Computed values

Sb(0001) deposited on MgO(001) | r2SCAN+rVV10 with HSE06 band edges | n-type Schottky barrier height 4.48 eV
Sn(100) deposited on BaWO₄(001) | r2SCAN+rVV10 (remark: this method failed a lab check: a work of adhesion's change between two substrates) | separation work 0.35 J/m2 | adhesion work (no more than twice the surface energy of the metal) 0.35 J/m2 | contact angle (CA) 114 °
Cu₃Ta gate on amorphous Al₂O₃ | r2SCAN (remark: a learned potential made the glass; this method failed a lab check: effective work function on HfO₂) | effective work function 4.019 eV
I-42d AgGaTe2(101) on Pnnm RuP2(010) | r2SCAN+rVV10 | ideal work of separation (W_sep) 0.94 J/m2 | minimum atom–atom distance between film and substrate 2.35 Å | interface dipole potential -0.32 eV